Q: What does hybrid DFT (HSE06) give for a neutral platinum monovacancy (VPt) in Pt<sub>2</sub>RhB (Pmmn) (32-site supercell)?
A: The DOS within ~0.4 eV of E<sub>F</sub> is 0.475 states/eV per atom.